Simulation summary

Crystal & Symmetry & Case & Functional & Result \\
\hline
Ca$_{3}$La$_{3}$Pt$_{4}$ & Amm2, No. 38 & - & r²SCAN+rVV10 & volume 25.8 Å³/atom \\
B4 Dy1 Ir6 & P6/mmm & - & r²SCAN & volume 14.0 Å³/atom \\
MgSbO$_{2}$Cl & P2$_{1}$/m, No. 11 & - & r²SCAN+rVV10 & theoretical band gap 3.64 eV \\
Mg$_{5}$CdO$_{6}$(10$\bar{1}$) surface & C2/m, No. 12 & - & r²SCAN & surface energy 0.96 J/m2 \\
shirokshinite (KNaMg$_{2}$Si$_{4}$O$_{10}$F$_{2}$) & - & - & r²SCAN+U, scaled to measurement & energy of Mn²⁺'s emission from r2SCAN+U 1.79 eV \\
Sr$_{3}$AlO & Pm$\bar{3}$m, No. 221 & - & r²SCAN & formation energy -1.27 eV/atom \\
Lu2Mo4O15 & P21/c & interstitial Br & the study of a defect (r²SCAN, against HSE06's band edges) & defect's formation energy in mid-gap, under the growth that favours it 2.74 eV; interstitial's formation energy in mid-gap, from its element 1.66 eV \\
Pb$_{8}$Zr$_{5}$Ti$_{3}$O$_{24}$ & I4mm, No. 107 & without spin polarization & r²SCANh & density 7.94 g/cm³ \\
RbKCO$_{3}$(102) surface & P2$_{1}$/c, No. 14 & - & r²SCAN & ionization energy 3.92 eV \\
YWC$_{2}$ & Pnma, No. 62 & - & r²SCAN & formation energy -0.38 eV/atom \\
BaPd$_{3}$Hg$_{2}$ & Pmmm, No. 47 & without spin polarization & r²SCAN & formation energy -0.53 eV/atom \\
Ti$_{3}$InC & Cmcm, No. 63 & without spin polarization & r²SCAN & formation energy -0.61 eV/atom \\
La$_{3}$Mg$_{2}$Ag$_{3}$In(013) surface & Amm2, No. 38 & - & r²SCAN & surface energy 0.91 J/m2 \\
HfTi$_{4}$N$_{6}$ & Cmcm, No. 63 & - & r²SCAN & density 6.83 g/cm³; energy above competing phases 11 meV/atom; cohesive energy 6.73 eV/atom; states at Fermi level 0.33 per eV per atom \\
ScZr9Al2 & P4/mmm & (100) surface & r²SCAN & surface energy 1.62 J/m2 \\
NaMoN$_{2}$ & Pbca, No. 61 & - & HSE06 & theoretical band gap 0.00 eV \\
GdFe$_{4}$Al$_{8}$ & I4/mmm, No. 139 & - & r²SCAN & shear modulus 89 GPa; Young's modulus 214 GPa \\
Ge$_{2}$As$_{2}$Se$_{5}$ & P$\bar{3}$m1, No. 164 & - & G₀W₀@r²SCAN & theoretical band gap by G0W0 0.68 eV \\
alpha-As$_{4}$S$_{4}$ & - & $\mathrm{P_{i}}$ & the study of a defect in HSE06 (with r²SCAN+rVV10's lattice and size correction) & defect's donor level by HSE06, below the conduction-band bottom 1.99 eV; defect's acceptor level by HSE06, above the valence-band top 1.07 eV; defect's deepest level by HSE06, from the nearer band edge 1.07 eV \\
wurtzite-derived Zn$_{2}$PN$_{3}$ & - & - & the study of doping limits (r²SCAN, against HSE06's band edges) & n-type doping limit below the conduction-band bottom 0.74 eV; p-type doping limit above the valence-band top 0.47 eV; higher doping limit 0.74 eV \\
NiGeO$_{2}$ & P2$_{1}$/c, No. 14 & - & r²SCAN+U & bulk modulus 32 GPa \\
Cu$_{2}$InAlS$_{4}$ & I$\bar{4}$2m, No. 121 & - & HSE06 & theoretical band gap 1.76 eV \\
Fe1 Ir1 Sb2 Ti2 & R3m & - & r²SCAN & volume 18.6 Å³/atom \\
Hf$_{2}$NbTl & Cmcm, No. 63 & - & r²SCAN & net magnetic moment 0.00 μB/atom \\
Sc$_{15}$Ta$_{16}$O$_{60}$(AsO$_{4}$) & C2, No. 5 & - & r²SCAN & volume 11.7 Å³/atom \\
YCrTeO$_{6}$ & P$\bar{3}$1c, No. 163 & - & HSE06 & theoretical band gap 4.63 eV \\
CuCdAlTe$_{3}$ & C222$_{1}$, No. 20 & - & r²SCAN+rVV10 & volume 29.4 Å³/atom \\
DyPdPb & P$\bar{6}$2m, No. 189 & - & r²SCAN & bulk modulus 94 GPa \\
Bi$_{3}$ScSe$_{6}$ & P2$_{1}$/m, No. 11 & - & G₀W₀@r²SCAN (with r²SCAN's spin-orbit coupling added) & theoretical least direct gap by G0W0 with spin-orbit coupling 0.89 eV; theoretical excess of the least direct gap over the band gap by G0W0 with spin-orbit coupling 0.21 eV \\
In$_{2}$GeI$_{8}$ & C2/m, No. 12 & - & r²SCAN+rVV10 & net magnetic moment 0.00 μB/atom \\
LaAlSi$_{2}$ & P$\bar{3}$m1, No. 164 & - & r²SCAN & shear modulus 42 GPa; Young's modulus 107 GPa \\
Sr$_{2}$ZnSi & Amm2, No. 38 & - & r²SCAN & density 3.75 g/cm³; energy above competing phases 46 meV/atom; cohesive energy 2.81 eV/atom; states at Fermi level 0.37 per eV per atom \\